When SnHg₃Se₄ [No. 31] is calculated with r²SCAN, the volume is 31 Å³ per atom.

When Co_Ga⁰ in Mn₂Co₃Ga [No. 164] (36-atom supercell, elemental reference states) is calculated with SOGGA (remark: doubtful: it includes the strain energy of another functional's geometry), the ΔE_f is 1.6 eV.

When Se_P in MgZnSi₂P₄ [No. 82] (1-in-16 replacement) is calculated with r²SCAN+D3(BJ), the substitution energy E_sub is 0.8 eV.

When Al_Zn⁰ in Ba₄ZnAl [No. 123] (24-atom supercell, elemental reference states) is calculated with r²SCAN+rVV10+SOC, the ΔE_f is 0.0 eV.

When Fe₄PdPtB₄ [No. 83] is calculated with rMS-RPBEl, the density of electronic states g(E) within roughly 0.4 eV on either side of the Fermi level is 0.570 states/eV per atom, the spin polarization P close to the Fermi level is -28.01 % and the highest spin magnetic moment among all atomic sites is 2.233 Bohr magnetons.

When a neutral Y vacancy in La3Y3ScSe8 [R-3m] (30-atom cell, from the pure elements) is calculated with r²SCAN (remark: doubtful), the ΔE_f is 1.9 eV.

When Zr₂Ni₂Au [No. 127] is calculated with EAM (force field) (remark: doubtful: it relaxed to a cell whose proportions differ from the given one's by over 8%), the elastic constant C44 is 75.15 GPa, the Poisson's ratio (Hill) is 0.388, the polycrystalline longitudinal sound velocity is 4.424 km s⁻¹, the shear sound speed (polycrystalline) is 1.896 km s⁻¹ and the elastic Debye temperature θ_D is 248.7 K.

When a neutral As vacancy (next to 2 Cd and 6 Zn) in CsCdZn3As3 [Pmm2] (32-atom cell, from the pure elements) is calculated with PBEsol, the ΔE_f is 0.9 eV.

When a (110)-oriented film of MgAg₂Cu (thickness ≈ 11 Å, Cd substituted for the outermost Ag) is calculated with r²SCAN (remark: doubtful), the workfunction is 4.2 eV.

When V_Zr⁰ (14-fold site) in Zr₅Al₂Sb [No. 69] (cell size N_atoms = 32) is calculated with LDA, the density of electronic states g(E) within roughly 0.4 eV on either side of the Fermi level is 1.061 states/eV per atom.

When Ag_Al⁰ in LiAgAl₂Se₄ [No. 121] (cell size N_atoms = 40) is calculated with HSE06, the theoretical widest gap in the density of states around E_F is 2.413 eV and the theoretical energy separation between the highest filled and lowest empty states is 0.000 eV.

We ran r²SCAN-L on F_O in molybdenum dioxide [No. 225] (1-in-32 replacement) (remark: doubtful: it includes the strain energy of another functional's geometry) and found that its substitution energy E_sub is 0.8 eV.